Calculated properties

rVV10 gives a neutral vacancy on the tin sublattice in SnGeTe$_3$ [P-31m] (supercell of 30 atoms) an average DOS within approximately ±0.4 eV of the Fermi level of 0.543 states/eV per atom.
mBEEF predicts that a neutral vacancy on the antimony sublattice in Y$_8$SnSb$_3$Te$_4$ [R-3m] (supercell of 32 atoms) has an average DOS within approximately ±0.4 eV of the Fermi level of 0.399 states/eV per atom.
r2SCAN predicts that Mn$_3$Fe$_3$Pt$_2$Ni$_4$ [P2/m] has an average DOS within approximately ±0.4 eV of the Fermi level of 0.567 states/eV per atom, a DOS spin polarization near E$_F$ of -29.78 % and a maximum local spin moment of 3.696 μ_B.
HSE06 gives a neutral Mg-on-Ba antisite in Ba2Mg3Al [R-3m] (24-atom cell) an average DOS within approximately ±0.4 eV of the Fermi level of 0.601 states/eV per atom.
rev-vdW-DF2 predicts that PdNi$_2$Se$_2$ [C2/m] has an average DOS within approximately ±0.4 eV of the Fermi level of 0.767 states/eV per atom.
PBEsol gives a neutral vacancy on the sulfur sublattice (site 5 of 8) in a sheet of HfNbSn$_2$S$_8$ (supercell of 36 atoms) an average DOS within approximately ±0.4 eV of the Fermi level of 0.253 states/eV per atom.
LDA predicts that a neutral vacancy on the vanadium sublattice (site 2 of 2) in Ta$_3$NbV$_2$C$_6$ [P4mm] (supercell of 48 atoms) has an average DOS within approximately ±0.4 eV of the Fermi level of 0.377 states/eV per atom.
TM gives gold replacing germanium in Hf$_3$Ge$_2$ [P4/mbm] (1/12 substitution) an average DOS within approximately ±0.4 eV of the Fermi level of 0.688 states/eV per atom.
r2SCAN gives Ge$_5$SeS$_5$ [P1] an average DOS within approximately ±0.4 eV of the Fermi level of 0.319 states/eV per atom.
r2SCAN-L predicts that a neutral vacancy on the rhodium sublattice in ScRhAu$_2$ [P4/mmm] (supercell of 32 atoms) has an average DOS within approximately ±0.4 eV of the Fermi level of 0.362 states/eV per atom.
r2SCAN-L predicts that MgHfCuZn [F-43m] (remark: doubtful) has an average DOS within approximately ±0.4 eV of the Fermi level of 0.372 states/eV per atom.
PBEsol predicts that TiRh2 [Pnma] has an average DOS within approximately ±0.4 eV of the Fermi level of 0.605 states/eV per atom.